- amorphous InGaZnO4 (a-InGaZnO4), Zn atom (neighbours O at 2.02 and 2.09 Å; H at 1.63 and 1.70 Å; nearest metal Ga at 3.08 Å; 1.54 Å from the defect) at an O vacancy holding two H (charge 0; as two H on metals; the missing O was bonded to 1 Ga and 2 Zn; nearest metals Zn at 1.5 Å, Zn at 2.7 Å, Zn at 2.8 Å, Zn at 3.5 Å and Ga at 3.5 Å): DFT (r2SCAN) (remark: such values missed their lab check; a learned potential made the glass; the structure isn't a minimum in HSE06; includes a lasting rearrangement of the glass) ⁶⁷Zn C_Q 13.8 MHz, quadrupolar asymmetry 0.09